Calculated properties

formula & theory & remark & shortest distance to an Ru atom at the most stable adsorption site [angstrom] & height h at the preferred adsorption site, above the top atom of the clean surface [angstrom] & Bader charge in the most favourable adsorption site [e] & abs(m$_{s}$) of the adatom from Hirshfeld partitioning, lowest-energy adsorption site [Bohr magnetons] \\
\hline
single Mo adatom on the Ru_0.75W_0.25 top layer of Ru(0001) & r²SCAN+rVV10 & the added element's arrangement is assumed & 2.33 & 1.76 & 0.50 & 0.00 \\